DFT results

[PBEsol on HSE06 geometries] amorphous Al2O3 on amorphous InGa3Zn2O8, W on Ga's site with added H (charge +4; 2.8 Å into the amorphous InGa3Zn2O8 from the interface; nearest its centre are H at 1.7 Å, W at 1.7 Å and O at 1.9 Å) in a stack (remark: atoms' shifts narrowly missed their lab check; one small model of the interface; includes a wider rearrangement of the stack; a lower structure may be missing): defect-induced initial-state ΔEB(Zn 2p) for one atom at a distance of 4.1 Å from the defect center = 0.52 eV, defect-induced initial-state ΔEB(O 1s) for one atom at a distance of 4.5 Å from the defect center = 0.30 eV, defect-induced initial-state ΔEB(O 1s) for one atom at a distance of 4.6 Å from the defect center = 0.58 eV, defect-induced initial-state ΔEB(Zn 2p) for one atom at a distance of 4.6 Å from the defect center = 0.62 eV
[PBEsol on HSE06 geometries] bilayer of a-Al2O3 on top of a-InGaZn4O7, O vacancy with 2 N in place of 2 O beside it (charge +3; spin moment 1 μB; 1.3 Å into the amorphous Al2O3 from the interface; nearest its centre are Al at 1.2 Å, N at 1.6 Å and N at 1.9 Å) in a stack (remark: atoms' shifts narrowly missed their lab check; one small model of the interface; includes a wider rearrangement of the stack; atoms move off their sites): defect-induced initial-state ΔEB(Zn 2p) for one atom at a distance of 2.8 Å from the defect center = 1.20 eV, defect-induced initial-state ΔEB(Zn 2p) for one atom at a distance of 3.0 Å from the defect center = 0.33 eV, defect-induced initial-state ΔEB(O 1s) for one atom at a distance of 3.1 Å from the defect center = -0.62 eV, defect-induced initial-state ΔEB(Zn 2p) for one atom at a distance of 3.2 Å from the defect center = 1.15 eV, initial-state O 1s core-level shift (CLS) in binding energy due to the defect for a single atom at 3.3 Å from its centre (lower in value of 2 inequivalent sites there) = 0.49 eV, initial-state O 1s BE shift due to the defect for the atom with the higher of 2 distinct values 3.3 Å from its center = 0.71 eV
[PBEsol on HSE06 geometries] bilayer of a-SiO2 on top of a-InGaZnO4, O vacancy with added 2 H (charge +2; 1.0 Å into the amorphous SiO2 from the interface; nearest its centre are H at 1.3 Å, Si at 1.6 Å and O at 1.8 Å) in a stack (remark: atoms' shifts narrowly missed their lab check; one small model of the interface; includes a wider rearrangement of the stack): defect-induced initial-state ΔEB(Zn 2p) for one atom at a distance of 3.5 Å from the defect center = 0.16 eV, defect-induced initial-state ΔEB(O 1s) for one atom at a distance of 3.6 Å from the defect center = 0.42 eV, defect-induced initial-state ΔEB(Ga 2p) for one atom at a distance of 3.8 Å from the defect center = 0.47 eV, defect-induced initial-state ΔEB(O 1s) for one atom at a distance of 4.0 Å from the defect center = 1.10 eV, defect-induced initial-state ΔEB(O 1s) for one atom at a distance of 4.5 Å from the defect center = 0.52 eV, defect-induced initial-state ΔEB(In 3d) for one atom at a distance of 4.7 Å from the defect center = 0.50 eV
[PBEsol on HSE06 geometries] bilayer of a-HfO2 on top of a-InGa3Zn2O8, O vacancy (charge 0; 2.5 Å into the amorphous InGa3Zn2O8 from the interface; nearest its centre are Zn at 1.6 Å, In at 1.6 Å and Ga at 2.1 Å) in a stack (remark: atoms' shifts narrowly missed their lab check; one small model of the interface): defect-induced initial-state ΔEB(Zn 2p) for one atom at a distance of 1.6 Å from the defect center = 0.81 eV, defect-induced initial-state ΔEB(In 3d) for one atom at a distance of 1.6 Å from the defect center = 0.65 eV, defect-induced initial-state ΔEB(Ga 2p) for one atom at a distance of 2.1 Å from the defect center = 0.60 eV, defect-induced initial-state ΔEB(O 1s) for one atom at a distance of 2.7 Å from the defect center = 0.21 eV, defect-induced initial-state ΔEB(Ga 2p) for one atom at a distance of 2.8 Å from the defect center = 0.14 eV, initial-state O 1s core-level shift (CLS) in binding energy due to the defect for a single atom at 2.8 Å from its centre (lower in value of 2 inequivalent sites there) = 0.06 eV